BaRh2C (space group P4/mmm, tetragonal) / anisotropic Eliashberg theory in PBEsol / T_c obtained by solving the anisotropic Eliashberg equations 0.8 K
A15 Mo3Sn (space group Pm-3n) / anisotropic Eliashberg theory in PBEsol / T_c obtained by solving the anisotropic Eliashberg equations 0.9 K
Sr2GaSn (space group Amm2, orthorhombic) / anisotropic Eliashberg theory in PBEsol / T_c obtained by solving the anisotropic Eliashberg equations 0.0 K
NiAs-type PdSb / anisotropic Eliashberg theory in PBEsol / T_c obtained by solving the anisotropic Eliashberg equations 0.9 K; vs experiment: superconducting temperature 1.5 K (B8_1)